## Sr2Pt2In [C2/c]
PET-OMat-S (machine-learned potential) results
formation energy per atom: -0.82 eV atom⁻¹

## monoclinic tantalum tungsten tin sulfide (TaW2SnS8) [No. 8], atomically thin sheet, 1 layer
HSE06+D3(BJ) results
remark: doubtful: it includes the strain energy of another functional's geometry
formation energy per atom: -0.67 eV atom⁻¹

## orthorhombic LaAuGaAl2 intermetallic [No. 44]
r²SCAN results
formation energy per atom: -0.71 eV atom⁻¹

## orthorhombic cesium silver niobium sulfide (Cs2AgNbS4) [No. 70]
HSE06 results
formation energy per atom: -1.18 eV atom⁻¹

## monoclinic ordered PbS0.25Te0.625Se0.125 [No. 10]
r²SCAN results
formation energy per atom: -0.55 eV atom⁻¹

## Bi2Sb2Se3Te3 [P2/m], sheet, 1 layer
r2SCAN+D3(BJ) results
formation energy per atom: -0.19 eV atom⁻¹

## Pd8In [I4/mmm]
PET-OMAD-S (machine-learned potential) results
formation energy per atom: -0.21 eV atom⁻¹

## Ru5GeSi4 [P4/mmm]
PET-OMAD-S (machine-learned potential) results
formation energy per atom: -0.64 eV atom⁻¹

## trigonal SSe2Te3Zn6 [No. 156]
r²SCAN results
formation energy per atom: -0.68 eV atom⁻¹

## triclinic Ag2BaSeSnTe3 [No. 1]
MACE-MPA-0 (machine-learned potential) results
formation energy per atom: -0.61 eV atom⁻¹

## rhombohedral titanium chromium nitride (Ti4CrN5) [No. 166]
PBEsol results
formation energy per atom: -1.65 eV atom⁻¹

## monoclinic ordered Hf0.75Ti0.25S0.75Se1.25 [No. 6], atomically thin sheet, 1 layer
r2SCAN+rVV10 results
formation energy per atom: -1.53 eV atom⁻¹

## tetragonal Ti2CrZn intermetallic [No. 123]
TM results
remark: doubtful: it includes the strain energy of another functional's geometry
formation energy per atom: -0.12 eV atom⁻¹

## triclinic ordered In0.5Ga0.5AlBSb3 [No. 1]
BEEF-vdW results
remark: doubtful: it includes the strain energy of another functional's geometry
formation energy per atom: 0.19 eV atom⁻¹

## rhombohedral barium lanthanum yttrium oxide (Ba3La2Y2O9) [No. 146]
mBEEF results
remark: doubtful: it includes the strain energy of another functional's geometry
formation energy per atom: -3.46 eV atom⁻¹

## orthorhombic AsPZr3 [No. 63]
LDA results
remark: doubtful: it includes the strain energy of another functional's geometry
formation energy per atom: -1.05 eV atom⁻¹

## RuRh3Al8 [Immm]
BEEF-vdW results
formation energy per atom: -0.74 eV atom⁻¹

## tetragonal Sr2Pd4CuGa3 intermetallic [No. 115]
HSE06 results
remark: doubtful: it includes the strain energy of another functional's geometry
formation energy per atom: -0.73 eV atom⁻¹

## tetragonal BeCN2 [No. 119]
PBEsol results
formation energy per atom: -0.49 eV atom⁻¹

## rhombohedral ordered Cd0.2Zn0.8Se0.4Te0.6 [No. 160]
r²SCAN results
formation energy per atom: -0.62 eV atom⁻¹

## rhombohedral BiCs4Na4Sb3Tl4 [No. 160]
PBEsol+D3(BJ) results
remark: doubtful: it includes the strain energy of another functional's geometry
formation energy per atom: -0.32 eV atom⁻¹

## orthorhombic TiTaMo2 intermetallic [No. 63]
LDA results
remark: doubtful: it includes the strain energy of another functional's geometry
formation energy per atom: -0.11 eV atom⁻¹

## rhombohedral ordered BaIn0.5Ga1.5O4 [No. 166]
LDA results
remark: doubtful: it includes the strain energy of another functional's geometry
formation energy per atom: -2.19 eV atom⁻¹

## In2Ga3Al2P7 [R3m]
TM results
remark: doubtful: it includes the strain energy of another functional's geometry
formation energy per atom: -0.33 eV atom⁻¹

## orthorhombic ruthenium aluminum germanide (Ru4Al5Ge) [No. 65]
SCAN results
remark: doubtful: it includes the strain energy of another functional's geometry
formation energy per atom: -0.74 eV atom⁻¹

## trigonal RuRh intermetallic [No. 164]
vdW-DF2 results
remark: doubtful: it includes the strain energy of another functional's geometry
formation energy per atom: 0.12 eV atom⁻¹

## orthorhombic ordered Cd0.5Hg0.5S0.25Se0.75 [No. 38]
LAK results
remark: doubtful: it includes the strain energy of another functional's geometry
formation energy per atom: -0.44 eV atom⁻¹

## hexagonal Ag3As2Ca3Sb [No. 189]
HSE06 results
remark: doubtful: it includes the strain energy of another functional's geometry
formation energy per atom: -0.86 eV atom⁻¹

## MgLa2Zn [Fm-3m]
PBEsol results
formation energy per atom: -0.15 eV atom⁻¹

## trigonal strontium lanthanum telluride (Sr2LaTe3) [No. 164]
vdW-DF results
remark: doubtful: it includes the strain energy of another functional's geometry
formation energy per atom: -1.79 eV atom⁻¹

## monoclinic palladium tin selenide (PdSnSe4) [No. 12], atomically thin sheet, 1 layer
PET-MAD-S 1.6 (machine-learned potential) results
remark: doubtful: it includes the strain energy of another functional's geometry
formation energy per atom: -0.31 eV atom⁻¹

## hexagonal manganese nickel antimonide (MnNi6Sb) [No. 187]
PBEsol results
remark: not the ground state
formation energy per atom: -0.09 eV atom⁻¹